Calculated properties

NaTiNI (No. 160) | PET-OMat-S (machine-learned potential) (remark: without LO-TO splitting) | highest-frequency Γ mode without LO–TO splitting 361 cm⁻¹
PtSe2, 2D sheet | PBEsol (remark: without LO-TO splitting) | highest-frequency Γ mode without LO–TO splitting 231 cm⁻¹
InAl3Sb4 (Pmm2), -1.5% biaxial strain in the (100) plane | MACE-MPA-0 (machine-learned potential) | average volume per atom 31 Å³/atom
Li2NF (No. 187) | SevenNet-l3i5 (machine-learned potential) | lowest Γ-point phonon frequency excluding acoustic modes (imaginary reported as negative) -119.1 cm⁻¹
Bi2SbTe3 (No. 164) | PET-OMat-S (machine-learned potential) | average volume per atom 32 Å³/atom
In3GaN4 (No. 186) | PBE+D2 (remark: doubtful: it includes the strain energy of another functional's geometry) | formation energy from the elements -0.1 eV per atom
Co2CuAl2 (No. 139) | PBEsol | net spin moment 0.5 μ_B/atom
Mg2ZnO3 (P-3m1), -1.2% biaxial strain in the (0001) plane | r2SCAN | lattice constant a 2.956 angstrom | c 14.70 angstrom | theoretical density 4.838 g cm⁻³ | mean nearest-neighbour (NN) spacing 2.092 angstrom | shortest O–neighbor distance in the first coordination shell 2.081 angstrom | longest O–X distance (X = first-shell neighbor) 2.125 angstrom
SnHfO4 (No. 65), constrained to the SnGeO4 lattice | PBE (remark: without LO-TO splitting) | highest-frequency Γ mode without LO–TO splitting 904 cm⁻¹
TaMo3S7Te (No. 8), biaxially strained by -1.5% in the (100) plane | r2SCAN+D3(BJ) | E_strained − E_unstrained 7.316 meV atom⁻¹ | mean in-plane stress σ∥ (positive = tensile) -3.970 GPa
B4AlSbAs4 (Cm), +3% shear strain between [010] and [001] | PBE (remark: doubtful) | electron effective mass m* 0.43 m₀
Mn2PCl (No. 166) | PBE | hole effective mass mh* harmonically averaged over directions 0.796 m₀ | largest local magnetic moment (spin contribution) 3.677 μ_B
NaAg3I4 (No. 215), biaxially strained by +1.5% in the (001) plane | PBEsol | hole effective mass mh* harmonically averaged over directions 0.536 m₀ | E_strained − E_unstrained 0.617 meV atom⁻¹ | mean in-plane stress σ∥ (positive = tensile) 0.192 GPa
Ga2S2Te (No. 109), biaxially strained by +2.4% in the (001) plane | HSE06@PBE | calculated minimum direct energy gap 3.076 eV
Mn3PtN (R-3m), +3% biaxial strain in the (10-10) plane | PBEsol | lattice constant a 5.290 angstrom | c 6.751 angstrom | theoretical density 11.03 g cm⁻³ | mean nearest-neighbour (NN) spacing 2.053 angstrom | shortest Pt–neighbor distance in the first coordination shell 2.645 angstrom | longest Pt–X distance (X = first-shell neighbor) 2.777 angstrom
NaScO2 (No. 141) | LDA (VWN) | electron effective mass m* 0.73 m₀